compound & theory & nuclear memories per centre & Ramsey time T2* [µs] & Hahn-echo time T2 [ms] \\
\hline
3C-SiC:OV⁰ with ε = (−1, −1, 0)%, [¹³C] = 3% and [²⁹Si] = 0.5% & PBE (216 sites) and PyCCE & 0.428 & 1.64 & 1.32 \\